Calculated properties

anatase (O2Ti), Y replacing Ti next to a H interstitial defect, charge +1, spin 1/2, about Cs symmetry, nucleus: Ti with 6 O at 1.83 to 2.13 Å, 2.13 Å from the atom with the most spin by DFT-HSE06 (remark: a lower, rearranged state exists) => isotropic ⁴⁷Ti hyperfine coupling a 2.77 MHz, axial ⁴⁷Ti hyperfine coupling b (A∥ = a + 2b) -0.14 MHz, quadrupole coupling eQVzz/h of ⁴⁷Ti 30.1 MHz, field-gradient asymmetry η 0.46, net spin on the atom (in its Voronoi cell) -0.019 electrons, net s spin on the atom (in its PAW sphere) -0.001 electrons
HfO2 in #29, Ti replacing Hf next to a vacant O site, charge -1, spin 1/2, on the O site with 4 Hf at a mean 2.18 Å, about C1 symmetry, nucleus: Ti with 6 O at 1.99 to 2.56 Å, part of the defect and with the most spin by r²SCAN on HSE06 geometries (remark: transition-metal guests' couplings missed their lab check; much of the isotropic part may be the PAW potential's error; the electron may be partly the host's own; the orbital term is left out, and may be large; in a test radical the isotropic part was over 25% off the all-electron value) => isotropic ⁴⁷Ti hyperfine coupling a 13.2 MHz
monoclinic Ga2O3, Ti replacing Ga next to a native O interstitial, charge 0, spin 1/2, on the Ga site with 6 O at a mean 2.00 Å, about C1 symmetry, nucleus: Ti with 7 O at 1.92 to 2.22 Å, part of the defect, 1.93 Å from the atom with the most spin by DD-PBE0 on HSE06 geometries (remark: transition-metal guests' couplings missed their lab check; this charge is never the stable one) => isotropic ⁴⁷Ti hyperfine coupling a 5.93 MHz, axial ⁴⁷Ti hyperfine coupling b (A∥ = a + 2b) -0.25 MHz